Compound  Symmetry  Functional  Calculated direct–fundamental quasiparticle gap difference (G₀W₀, electron–hole interaction neglected) [eV]
Ga2AlP3  P6_3mc  G0W0@r²SCAN  0.15